DFT results

## LiLaTi2O6 [I-42m], under 6 GPa
PBEsol results
remark: doubtful
directionally averaged hole effective mass (harmonic mean): 2.642 m₀

## MoSTe, sheet
r²SCAN results
directionally averaged hole effective mass (harmonic mean): 3.630 m₀

## HgBe2S2Se [Imm2]
PBEsol results
directionally averaged hole effective mass (harmonic mean): 0.710 m₀

## Mo3WSe8 [Pmm2], (010) plane strained biaxially by +1.5%, remaining dimensions unchanged
PBE+D3(BJ) results
directionally averaged hole effective mass (harmonic mean): 0.842 m₀
E_strained − E_unstrained: 5.719 meV per atom
avg. in-plane stress (+ = tension): 3.234 GPa

## BaAl2TiO6 [P4/mmm], keeping the BaAl2HfO6 lattice
PBE results
directionally averaged hole effective mass (harmonic mean): 1.780 m₀

## ScInN2 [P-6m2]
PBEsol results
remark: doubtful: the gap is so narrow that the bands may be inverted
directionally averaged hole effective mass (harmonic mean): 0.606 m₀

## ScGaO3 [Cm], -2.4% biaxial strain in the (010) plane
r²SCAN results
remark: doubtful
directionally averaged hole effective mass (harmonic mean): 1.968 m₀
E_strained − E_unstrained: 14.25 meV per atom

## ZrMo2O8, sheet, +0.5% biaxial strain in its plane
PBE results
remark: doubtful
directionally averaged hole effective mass (harmonic mean): 5.753 m₀

## SnC2O6 [C2]
vdW-DF-cx results
directionally averaged hole effective mass (harmonic mean): 2.086 m₀

## LaYAl2O6 [R32], biaxial ε_∥ = -0.5%, (0001) plane
LDA results
remark: doubtful
directionally averaged hole effective mass (harmonic mean): 0.990 m₀

## Mg4Zn3O7 [Imm2], biaxial ε_∥ = +3%, (010) plane
PBE results
remark: doubtful
directionally averaged hole effective mass (harmonic mean): 2.442 m₀

## Pb2SbBr [P3m1], +1.5% biaxial strain in the (0001) plane, other dimensions held
r²SCAN results
remark: doubtful
directionally averaged hole effective mass (harmonic mean): 0.953 m₀